Computed values

When aqueous-phase scission of the gallium–nitrogen bond in Ga(OH)F(H₂O)-NHGa(OH)₂(H₂O) (a molecular model for GaN) by HCl (microsolvated by 3 additional H2O, c(preassociated etchant) = 1 mol/L, entering ligand first adds to the metal center) is calculated with ωB97M-V/SMD//B3LYP-D4 (remark: this method missed its lab check; the metal has fewer neighbors than in many solids, so may react far more easily than its film; the metal may hold too few waters; ωB97M-V's barriers on metals are below measured ones; forms with a further bridge, which can be much lower, were left out), the maximum Gibbs energy rise from the reactants or any minimum to a later transition state at 25 °C is 55.3 kJ mol⁻¹ and the log10 of the per-bond transition state theory rate in s⁻¹ at 25 °C with 1 M preformed etchant complex is 3.1. We ran ωB97M-V/C-PCM//B3LYP-D4 on the aqueous oxidation of the Si-Si bond of Si(SiH3)F2-SiH3 (a cluster model of silicon) by H2O2 (no further explicit waters, etchant at 1 mol/L, one-step oxidation) (remark: this method missed its lab check; a closed shell was kept, though an open one is lower; probably too high, as this functional overestimates saddles with a long O-O bond) and found that its maximum Gibbs energy rise from the reactants or any minimum to a later transition state at 25 °C is 138.4 kJ mol⁻¹ and its log10 of the Eyring rate constant per bond (s⁻¹) at 25 °C and 1 M etchant is -11.4. When the aqueous oxidation of the Si-Si bond of SiH(OH)-SiH2 in the ring SiH(OH)(SiH2)3 (a cluster model of amorphous silicon) by H2O2 (extra explicit H2O: 3, etchant: 1 mol/L, reaction type: multistep oxidation) is calculated with ωB97M-V/SMD//B3LYP-D4 (remark: this method missed its lab check), the maximum Gibbs energy rise from the reactants or any minimum to a later transition state at 25 °C is 79.8 kJ mol⁻¹, the log10 of the Eyring rate constant per bond (s⁻¹) at 25 °C and 1 M etchant is -1.2 and the per-bond log_10(k_TST/L mol⁻¹ s⁻¹) at 25 °C in the dilute limit is -1.2. We ran ωB97M-V/SMD//B3LYP-D4 on the OH⁻/N(CH₃)₄⁺ etching of the Si-H bond of the SiH(GeH₃)₂-H cluster (model for SiGe) in water (associative route in 1 M pre-associated etchant with 3 extra explicit solvent waters) (remark: this method missed its lab check; rough, as its top isn't a saddle) and found that its maximum Gibbs energy rise from the reactants or any minimum to a later transition state at 25 °C is 61.4 kJ mol⁻¹ and its log10 of the per-bond transition state theory rate in s⁻¹ at 25 °C with 1 M preformed etchant complex is 2.0. We ran PBE0-D3(BJ)/SMD//B3LYP-D4 on Si–O scission (cluster: Si(CH₃)₂(OH)-OSi(OH)₃, model for: low-k OSG, etchant: aq. HF₂⁻) (microsolvated by 3 extra waters, 1 mol/L etchant, direct reaction without forming an adduct, not the most favorable path found) (remark: this method missed its lab check) and found that its maximum Gibbs energy rise from the reactants or any minimum to a later transition state at 25 °C is 88.4 kJ mol⁻¹. We ran DLPNO-CCSD(T)/CBS//B3LYP-D4 plus ωB97M-V/SMD solvation on Si(NH₂)₃-H + H₂O₂ in water, oxidation at the Si-H bond (cluster model of hydrogen-rich nitride or polysilazane) (with 3 more explicit water molecules and 1 mol dm⁻³ etchant, oxidation in more than one step, not the most favourable route found) (remark: this method missed its lab check; the vibrations don't confirm a saddle) and found that its maximum Gibbs energy rise from the reactants or any minimum to a later transition state at 25 °C is 80.3 kJ mol⁻¹. When the aqueous cleavage of the Ti-N bond of Ti(OOH)(OH)2-NHTi(OH)3 (a cluster model of titanium nitride in peroxide) by HF2⁻ (microsolvated by 3 additional H2O, etchant at 1 M, associative route (new group binds the metal first), not the lowest identified) is calculated with LC-ωPBE-D3(BJ)/SMD//B3LYP-D4 (remark: this method missed its lab check; the metal has fewer neighbors than in many solids, so may react far more easily than its film; the metal may hold too few waters; ωB97M-V's barriers on metals are below measured ones; forms with a further bridge, which can be much lower, were left out), the maximum Gibbs energy rise from the reactants or any minimum to a later transition state at 25 °C is 28.4 kJ mol⁻¹. We ran ωB97M-V/C-PCM//B3LYP-D4 on H₃PO₄ attack on the Hf-O bond of the cluster Hf(OH)₃-OY(OH)₂(H₂O) representing doped or mixed HfO₂, aqueous phase (1 M etchant, 3 more waters treated explicitly, bond from the metal to the incoming group forms first) (remark: this method missed its lab check; the metal has fewer neighbors than in many solids, so may react far more easily than its film; the metal may hold too few waters; ωB97M-V's barriers on metals are below measured ones; forms with a further bridge, which can be much lower, were left out) and found that its maximum Gibbs energy rise from the reactants or any on- or off-path minimum to a later transition state at 25 °C is 58.5 kJ mol⁻¹ and its log10 of the Eyring rate constant per bond (s⁻¹) at 25 °C and 1 M etchant is 2.6. We ran LC-ωPBE-D3(BJ)/SMD//B3LYP-D4 on In–O cleavage of [In(OH)₃-OSi(OH)₃]⁻(aq) by HF₂⁻(aq) (In silicate cluster model) (1 M etchant, 3 more waters treated explicitly, bond from the metal to the incoming group forms first) (remark: this method missed its lab check; continuum solvation is poor at so high a charge; the metal has fewer neighbors than in many solids, so may react far more easily than its film; the metal may hold too few waters; ωB97M-V's barriers on metals are below measured ones; forms with a further bridge, which can be much lower, were left out) and found that its maximum Gibbs energy rise from the reactants or any minimum to a later transition state at 25 °C is 18.9 kJ mol⁻¹ and its log10 of the Eyring rate constant per bond (s⁻¹) at 25 °C and 1 M etchant is 9.5. When the aqueous cleavage of the Zr-O bond of Zr(OH)F2-OZr(OH)3 (a cluster model of ZrO2) by H2O2 (keeping its O-O bond) (3 further explicit waters, etchant at 1 mol/L, a path on which the metal first binds the new group) is calculated with PBE0-D3(BJ)/SMD//B3LYP-D4 (remark: this method missed its lab check; the metal has fewer neighbors than in many solids, so may react far more easily than its film; the metal may hold too few waters; ωB97M-V's barriers on metals are below measured ones; forms with a further bridge, which can be much lower, were left out), the maximum Gibbs energy rise from the reactants or any minimum to a later transition state at 25 °C is 59.2 kJ mol⁻¹ and the log10 of the Eyring rate constant per bond (s⁻¹) at 25 °C and 1 M etchant is 2.4. We ran r²SCAN-D4/SMD//B3LYP-D4 on aqueous-phase scission of the zirconium–oxygen bond in ZrF₃-OZr(OH)₃ (a molecular model for ZrO₂) by H₃PO₄ (3 further explicit waters, etchant at 1 mol/L, a second alternative to the lowest path found, a path on which the metal first binds the new group) (remark: this method missed its lab check; the metal has fewer neighbors than in many solids, so may react far more easily than its film; the metal may hold too few waters; ωB97M-V's barriers on metals are below measured ones; forms with a further bridge, which can be much lower, were left out) and found that its maximum Gibbs energy rise from the reactants or any minimum to a later transition state at 25 °C is 39.0 kJ mol⁻¹. When the aqueous oxidation of the Ge-Ge bond of Ge(OH)2-Ge on an edge of a ten-atom cage cut from germanium and capped with H, as on a (100) face (a cluster model of germanium) by H2O2 (with 3 more explicit water molecules and 1 mol dm⁻³ etchant, oxidation in more than one step, not the most favourable route found) is calculated with LC-ωPBE-D3(BJ)/SMD//B3LYP-D4 (remark: this method missed its lab check; ωB97M-V's barriers for Ge and SiGe are far above those from measured etch rates), the maximum Gibbs energy rise from the reactants or any minimum to a later transition state at 25 °C is 168.6 kJ mol⁻¹. We ran ωB97M-V/SMD//B3LYP-D4 on the aqueous cleavage of the Ge-O bond of Ge(GeH3)3-OGeH3 (a cluster model of germanium's native oxide) by H2O2 (keeping its O-O bond) (3 further explicit waters, etchant at 1 mol/L, direct path with no adduct) (remark: this method missed its lab check; rough, as its top isn't a saddle) and found that its maximum Gibbs energy rise from the reactants or any minimum to a later transition state at 25 °C is 107.9 kJ mol⁻¹, its log10 of the Eyring rate constant per bond (s⁻¹) at 25 °C and 1 M etchant is -6.1 and its per-bond log_10(k_TST/L mol⁻¹ s⁻¹) at 25 °C in the dilute limit is -6.1. We ran LC-ωPBE-D3(BJ)/SMD//B3LYP-D4 on the Zr-N bond-breaking reaction in wet etching of an oxidized zirconium nitride surface (modeled as the cluster ZrF₃-NH₂) by aqueous HCl (microsolvated by 3 additional H2O, c(preassociated etchant) = 1 mol/L, entering ligand first adds to the metal center) (remark: this method missed its lab check; the metal has fewer neighbors than in many solids, so may react far more easily than its film; the metal may hold too few waters; ωB97M-V's barriers on metals are below measured ones) and found that its maximum Gibbs energy rise from the reactants or any minimum to a later transition state at 25 °C is 44.7 kJ mol⁻¹ and its log10 of the per-bond transition state theory rate in s⁻¹ at 25 °C with 1 M preformed etchant complex is 5.0. We ran r²SCAN-D4/SMD//B3LYP-D4 on Si–O scission (cluster: Si(CH₃)(OH)₂-OSiH₃, model for: low-k OSG, etchant: aq. HF₂⁻) (no added explicit waters, c(etchant) = 1 mol dm⁻³, via an associative pathway) (remark: this method missed its lab check; with so few waters the barrier may be far off) and found that its maximum Gibbs energy rise from the reactants or any minimum to a later transition state at 25 °C is 49.2 kJ mol⁻¹ and its log10 of the Eyring rate constant per bond (s⁻¹) at 25 °C and 1 M etchant is 4.2. When Si–N bond cleavage by aqueous H₂PO₄⁻ in the silicon nitride cluster model Si(NH₂)F₂-NHSiH₃ (with 3 extra explicit water molecules and 1 M etchant, via an associative route) is calculated with PBE0-D3(BJ)/SMD//B3LYP-D4 (remark: this method missed its lab check; probably overstates the barrier, as another protonated group would leave first; ωB97M-V's Si-N barriers are far below those from measured etch rates), the maximum Gibbs energy rise from the reactants or any minimum to a later transition state at 25 °C is 35.3 kJ mol⁻¹ and the log10 of the Eyring rate constant per bond (s⁻¹) at 25 °C and 1 M etchant is 6.6. We ran ωB97M-V/SMD//B3LYP-D4 on water-induced Si–C bond rupture in a low-κ organosilicate modeled as a Si(OH)₃-CH₃ cluster in aqueous solution (direct mechanism in pure water, no adduct, 4 extra explicit H2O) (remark: this method missed its lab check) and found that its maximum Gibbs energy rise from the reactants or any minimum to a later transition state at 25 °C is 207.3 kJ mol⁻¹ and its log10 of the pseudo-first-order Eyring rate constant per bond in s⁻¹ at 25 °C in pure water is -23.5. We ran LC-ωPBE-D3(BJ)/SMD//B3LYP-D4 on water-induced Si–C bond rupture in a low-κ organosilicate modeled as a SiF₃-CH₃ cluster in aqueous solution (1 further explicit water, in pure water, an alternative to the lowest path found, associative path) (remark: this method missed its lab check; a structure keeps a stray imaginary mode) and found that its maximum Gibbs energy rise from the reactants or any minimum to a later transition state at 25 °C is 161.0 kJ mol⁻¹. When the Zr–N hydrolysis step in wet etching of surface-oxidized zirconium nitride by pure water (ZrF₃-NHZr(OH)₃ cluster) (hydrolysis pathway, in pure water, 3 extra water molecules treated explicitly) is calculated with r²SCAN-D4/SMD//B3LYP-D4 (remark: this method missed its lab check; the metal has fewer neighbors than in many solids, so may react far more easily than its film; the metal may hold too few waters; ωB97M-V's barriers on metals are below measured ones; forms with a further bridge, which can be much lower, were left out), the maximum Gibbs energy rise from the reactants or any minimum to a later transition state at 25 °C is 54.1 kJ mol⁻¹ and the log10 of the pseudo-first-order Eyring rate constant per bond in s⁻¹ at 25 °C in pure water is 3.3. We ran r²SCAN-D4/SMD//B3LYP-D4 on the aqueous oxidation of the Si-Sb bond of SiH2(OH)-SbH2 (a cluster model of antimony-doped silicon) by H2O2 with F⁻ (3 more H2O in the explicit shell, preassociated etchant at 1 mol/L, alternative to the lowest route, oxidation via several elementary steps) (remark: this method missed its lab check; a structure keeps a stray imaginary mode) and found that its maximum Gibbs energy rise from the reactants or any minimum to a later transition state at 25 °C is 46.7 kJ mol⁻¹. We ran PBE0-D3(BJ)/SMD//B3LYP-D4 on the cleavage of the Si–O bond by aqueous OH⁻ in the Si(OSiH₃)(OH)₂-OSiH₃ cluster model of SiO₂ (with 4 extra explicit water molecules and 1 M etchant, via an associative route) (remark: this method missed its lab check) and found that its maximum Gibbs energy rise from the reactants or any minimum to a later transition state at 25 °C is 71.4 kJ mol⁻¹ and its log10 of the Eyring rate constant per bond (s⁻¹) at 25 °C and 1 M etchant is 0.3. When the aqueous GeH₃-SiH₃ + HF + H₃O⁺ reaction (Ge–Si cleavage, SiGe cluster model) (adduct-free direct pathway, 1 M etchant as a preformed complex, 3 added explicit waters) is calculated with LC-ωPBE-D3(BJ)/SMD//B3LYP-D4 (remark: this method missed its lab check; ωB97M-V's barriers for Ge and SiGe are far above those from measured etch rates), the maximum Gibbs energy rise from the reactants or any minimum to a later transition state at 25 °C is 199.2 kJ mol⁻¹ and the log10 of the per-bond transition state theory rate in s⁻¹ at 25 °C with 1 M preformed etchant complex is -22.1. When aqueous-phase scission of the silicon–nitrogen bond in SiF₃-NHBH₂ (a molecular model for SiBN) by HF (with 3 extra explicit water molecules and 1 M etchant, via an associative route) is calculated with PBE0-D3(BJ)/SMD//B3LYP-D4 (remark: this method missed its lab check; ωB97M-V's Si-N barriers are far below those from measured etch rates), the maximum Gibbs energy rise from the reactants or any minimum to a later transition state at 25 °C is 42.7 kJ mol⁻¹ and the log10 of the Eyring rate constant per bond (s⁻¹) at 25 °C and 1 M etchant is 5.3. We ran r²SCAN-D4/SMD//B3LYP-D4 on Si-C bond cleavage of the SiF₃-CH₂NH₂ cluster by F⁻ in aqueous solution (pristine or plasma-exposed low-k film model) (with 3 extra explicit water molecules and 1 M etchant, via an associative route) (remark: this method missed its lab check) and found that its maximum Gibbs energy rise from the reactants or any minimum to a later transition state at 25 °C is 108.1 kJ mol⁻¹ and its log10 of the Eyring rate constant per bond (s⁻¹) at 25 °C and 1 M etchant is -6.1.